Computed values

clean (2×2)-reconstructed InN(000-1) with indium adatoms, reaction SiH4(g) → SiH3* + H* (dissociative adsorption; SiH3 goes to the N rest atom and H to the In adatom) at an adatom and the nearest rest atom (bare In and bare N), periodic surface cell, 1.30 nm²; r2SCAN+rVV10; Si-N bond length of the newly formed bond in the product: 1.73 Å; H-In bond length of the newly formed bond in the product: 1.71 Å
(10-10) face of AlN, otherwise bare, reaction SiH2Cl2(g) + NH2* → NH(SiH2Cl)* + HCl(g) (exchange with a surface group; the two bonds swap partners) at a surface Al atom, an adjacent nitrogen terminated by hydrogen, lateral cell area 1.23 nm²; r2SCAN+rVV10 (remark: the reference surface relaxed to a lower form; the surface rearranged as it relaxed); length of the newly formed Si–N bond in the product: 1.67 Å